DFT results

transition-state theory on ωB97M-V//r2SCAN+rVV10 gives tetrakis(dimethylamido)hafnium adsorbed on a full inhibitor layer of pivalic acid (bound by tBuCOOH + NH2* → C5H9O2* + NH3; 3.4 per nm²), less one molecule per cell, on amorphous Si3N4 with 4.3 NH2 and 4.3 NH per nm² (1.16 nm² cell) (remark: not checked against measurements; one patch of a glass that a learned potential made; the slab has a lower form; with estimated vibrations) an Arrhenius activation energy for molecular desorption (250 °C) of 0.72 eV, a lg(k_des/s⁻¹), molecular desorption, T = 150 °C of 10.4 and a lg(k_des/s⁻¹), molecular desorption, T = 250 °C of 12.1.
transition-state theory on optB88-vdW//r2SCAN+rVV10 predicts that tricarbonyl(trimethylenemethane)ruthenium adsorbed on a full inhibitor layer of butyl(dimethylamino)dimethylsilane (bound by SiMe2(nBu)(NMe2) + H* → SiC6H15* + C2H7N; 0.7 per nm²) on model SiOCH: methylated a-SiO2, 2.8 Si-CH3 nm⁻², 1.4 OH nm⁻² (1.45 nm² cell) (remark: not checked against measurements; one patch of a glass that a learned potential made; the slab may have a lower form; with estimated vibrations) has an Arrhenius activation energy for molecular desorption (250 °C) of 0.72 eV, a lg(k_des/s⁻¹), molecular desorption, T = 150 °C of 9.0, a lg(k_des/s⁻¹), molecular desorption, T = 250 °C of 10.7 and a lg(k_des/s⁻¹), molecular desorption, T = 350 °C of 11.7.